Calculated properties

zinc-blende InSb, +1% uniaxial strain along [001] by PET-OMat-S (machine-learned potential) -> strain energy 0.353 meV per atom, uniaxial stress σ (positive in tension) 0.278 GPa
Br1 Cl2 Na3 [P-6m2], +3% biaxial strain in the (0001) plane by DFT-PBEsol -> strain energy 6.448 meV per atom, mean in-plane stress (negative in compression) 1.393 GPa
Mo1 Te2, sheet, -0.5% biaxial strain in its plane by DFT-PBE -> strain energy 0.569 meV per atom, mean in-plane stress (σxx + σyy)/2 (negative in compression) -0.509 N/m
F6 O4 Pb1 Zr3 [Fm-3m], -0.75% biaxial strain in the (001) plane by CHGNet 0.3.0 (machine-learned potential) -> strain energy 0.778 meV per atom, mean in-plane stress (negative in compression) -1.407 GPa
Al10 Ni3 Rh2 [P4/mmm], +4.5% biaxial strain in the (001) plane by PET-OMat-S (machine-learned potential) -> strain energy 37.88 meV per atom, mean in-plane stress (negative in compression) 8.186 GPa
Bi1 Li1 S2 [P4/mmm], +2.25% biaxial strain in the (001) plane by CHGNet 0.3.0 (machine-learned potential) -> strain energy 7.700 meV per atom, mean in-plane stress (negative in compression) 2.585 GPa
Ba2 Hf1 O6 Ru1 [P4/mmm], -0.8% biaxial strain in the (001) plane by DFT-r2SCAN (remark: not the ground state; doubtful) -> strain energy 1.380 meV per atom
rutile SnO2, -0.8% uniaxial strain along [001] by MACE-MPA-0 (machine-learned potential) -> strain energy 0.665 meV per atom, uniaxial stress σ (positive in tension) -2.123 GPa
Ba1 O6 Sr1 Ti2 [Fm-3m], +0.5% biaxial strain in the (001) plane by rigid-ion Morse (force field) -> strain energy 0.439 meV per atom, mean in-plane stress (negative in compression) 1.121 GPa
Al1 Cu1 Te2 [P3m1], -2% biaxial strain in the (0001) plane by DFT-PBEsol -> strain energy 7.855 meV per atom, mean in-plane stress (negative in compression) -2.327 GPa
Mo1 S2 Se2 W1 [P3m1], -2.4% biaxial strain in the (0001) plane by LDA (VWN) (remark: doubtful: it includes the strain energy of another functional's geometry) -> strain energy 5.030 meV per atom
Hg1 Se1 Te1 Zn1 [R3m], -1.2% biaxial strain in the (0001) plane by DFT-PBE -> strain energy 2.252 meV per atom, mean in-plane stress (negative in compression) -1.017 GPa
Co2RhNiP2 [P-62m], +2% uniaxial strain along [0001], other dimensions held by MACE-MPA-0 (machine-learned potential) -> strain energy 3.558 meV per atom, uniaxial stress σ (positive in tension) 4.871 GPa
CaPb2 [P63/mmc], -3% biaxial strain in the (0001) plane, other dimensions held by PET-OMat-S (machine-learned potential) -> strain energy 19.54 meV per atom, mean in-plane stress (negative in compression) -3.358 GPa
CrTiZrN3 [Imm2], -0.5% biaxial strain in the (001) plane by MACE-MPA-0 (machine-learned potential) -> strain energy 0.555 meV per atom, mean in-plane stress (negative in compression) -1.774 GPa
As1 Cl1 F4 Sn4 [Cm], +3% biaxial strain in the (010) plane, other dimensions held by rev-vdW-DF2 -> strain energy 4.379 meV per atom, mean in-plane stress (negative in compression) 1.353 GPa
pyrite-type MgTe2, +3% biaxial strain in the (111) plane, other dimensions held by MACE-MPA-0 (machine-learned potential) -> strain energy 15.07 meV per atom, mean in-plane stress (negative in compression) 2.485 GPa
As5 Ga3 In2 [R3m], +2% biaxial strain in the (0001) plane by PET-OMat-S (machine-learned potential) -> strain energy 7.229 meV per atom, mean in-plane stress (negative in compression) 2.154 GPa
Al2 Os1 [I4/mmm], -0.8% biaxial strain in the (001) plane by DFT-PBE -> strain energy 2.136 meV per atom, mean in-plane stress (negative in compression) -3.064 GPa
CoZnO2 [Cm], -3% biaxial strain in the (001) plane by rigid-ion Morse (force field) -> strain energy 11.20 meV per atom, mean in-plane stress (negative in compression) -5.198 GPa
As1 In3 P2 [Imm2], +3% uniaxial strain along [100] by GFN1-xTB (tight binding) -> strain energy 4.478 meV per atom, uniaxial stress σ (positive in tension) 1.781 GPa
Ta2VC3 [Immm], -2.4% biaxial strain in the (001) plane by MACE-MPA-0 (machine-learned potential) -> strain energy 24.64 meV per atom, mean in-plane stress (negative in compression) -16.05 GPa
Cd1 Mg1 O6 Zn4 [P3m1], +1.6% biaxial strain in the (0001) plane by DFT-PBEsol (remark: doubtful: it includes the strain energy of another functional's geometry) -> strain energy 9.307 meV per atom
1T-HfSe2, +0.8% biaxial strain in the (0001) plane by optB88-vdW -> strain energy 1.458 meV per atom, mean in-plane stress (negative in compression) 1.137 GPa